NbGe2 (I4/mmm, no. 139); r2SCAN; room-temperature resistivity: 12.4 uOhm cm [expt.: NbGe2 (CrSi2 type, P6222): resistivity = 67 μΩ cm (298 K)]
Sc3AgGa5 (P-62m, no. 189); PBEsol; room-temperature resistivity: 59.7 uOhm cm
Sc2AlSi2 (P4/mbm, no. 127); r2SCAN; room-temperature resistivity: 26.6 uOhm cm
La4Sc (I4/m, no. 87); PBEsol (remark: doubtful); room-temperature resistivity: 118.3 uOhm cm
La2GaSi2 (Immm, no. 71); PBEsol; room-temperature resistivity: 68.6 uOhm cm
AuPt3 (Pmmm, no. 47); r2SCAN; room-temperature resistivity: 13.1 uOhm cm
Ba3La (Fm-3m, no. 225); PBEsol; room-temperature resistivity: 41.9 uOhm cm
HfRuCoP2 (I-4m2, no. 119); PBEsol; room-temperature resistivity: 31.7 uOhm cm
TaGe2 (P4/nmm, no. 129); r2SCAN; room-temperature resistivity: 27.4 uOhm cm [expt.: TaGe2 (P6222): resistivity = 70.5 μΩ cm (298 K)]
AlZr4InC2 (P-6m2, no. 187), in the MgZr4InC2 lattice; PBEsol; room-temperature resistivity: 19.1 uOhm cm
Nb3Co (Pm-3n, no. 223); r2SCAN; room-temperature resistivity: 30.4 uOhm cm
CuGaSn (P4/nmm); PBEsol; room-temperature resistivity: 9.8 uOhm cm
BaSrNi2Si2 (P4mm, no. 99); PBEsol; room-temperature resistivity: 32.6 uOhm cm
ZrTiCu (P4/nmm); r2SCAN; room-temperature resistivity: 36.1 uOhm cm
TiNb2TaC4 (Pmmm); r2SCAN; room-temperature resistivity: 20.5 uOhm cm
ZrCuIn5 (P4/mmm, no. 123); PBEsol; room-temperature resistivity: 36.0 uOhm cm
BaZnAuGa2 (Imm2, no. 44); PBEsol; room-temperature resistivity: 29.8 uOhm cm
Cu7Si (Fm-3m); PBEsol; room-temperature resistivity: 6.2 uOhm cm
Ta4Rh3 (P6/mmm, no. 191); PBEsol; room-temperature resistivity: 36.0 uOhm cm
Zr2VN3 (Amm2, no. 38); r2SCAN; room-temperature resistivity: 88.2 uOhm cm
Hf2Ti2C3 (I4/mmm, no. 139), in the Hf2Mo2C3 lattice; PBEsol; room-temperature resistivity: 40.2 uOhm cm
SrAgPdSi2 (I-4m2, no. 119); r2SCAN; room-temperature resistivity: 15.9 uOhm cm
TiNbMoSi (P4mm, no. 99); r2SCAN; room-temperature resistivity: 35.3 uOhm cm
BaPd2Si (R-3m, no. 166); PBEsol; room-temperature resistivity: 17.5 uOhm cm
Sc3CoAl3Ge2 (P-62m, no. 189); PBEsol; room-temperature resistivity: 31.3 uOhm cm
Pd2AuAl (P4/mmm); r2SCAN; room-temperature resistivity: 6.1 uOhm cm
Ti4BN3 (Pm-3m, no. 221); r2SCAN; room-temperature resistivity: 26.3 uOhm cm
La2AgCu3 (Pmm2, no. 25); PBEsol; room-temperature resistivity: 25.0 uOhm cm
PdZnAgCu (P4mm, no. 99); r2SCAN; room-temperature resistivity: 5.2 uOhm cm
W2Ru3Al3 (P-6m2, no. 187); PBEsol; room-temperature resistivity: 56.4 uOhm cm
WRu (Cmmm, no. 65); r2SCAN; room-temperature resistivity: 15.4 uOhm cm
Ti2TaGe (Fm-3m, no. 225), in the Ti2TaSn lattice; r2SCAN; room-temperature resistivity: 49.0 uOhm cm